Crystal  System  Functional  Remark  Result
monoclinic HfO2  Al interstitial migration, path: the lowest for long-range travel within one plane, charge +3  r2SCAN  not checked against measurements  migration barrier 2.38 eV; migration volume (positive if pressure raises the barrier) 0.0 Å³; slope of the migration barrier with tensile biaxial strain in the (001) plane -99 meV/%; slope of the migration barrier with tensile strain under uniaxial stress along [100] 73 meV/%
amorphous In-Ga-Zn oxide (In:Ga:Zn = 4:2:3)  O atom (bonded to 1 In, 1 Ga and 2 Zn; 2.94 Å from the defect) at an O vacancy holding one H (charge +1; as H on metal; the missing O was bonded to 1 In, 1 Ga and 1 Zn; nearest metals Ga at 1.8 Å, In at 2.1 Å, Zn at 2.4 Å, In at 3.2 Å and Zn at 3.3 Å)  HSE06 on r2SCAN geometries  such values missed their lab check; a learned potential made the glass; the sign means little, as η is near 1  quadrupole coupling C_Q of ¹⁷O 2.70 MHz